DFT results

## cubic K2Pb2O3 (301) surface (space group #199)
DD-RSH-CAM, as a correction to r2SCAN results
ionisation energy by DD-RSH-CAM at the most stable face: 3.55 eV
electron affinity by DD-RSH-CAM: 0.54 eV

## tetragonal Al2Te3 (001) surface (space group #122)
DD-RSH-CAM, as a correction to r2SCAN results
ionisation energy by DD-RSH-CAM at the most stable face: 7.19 eV
electron affinity by DD-RSH-CAM: 2.33 eV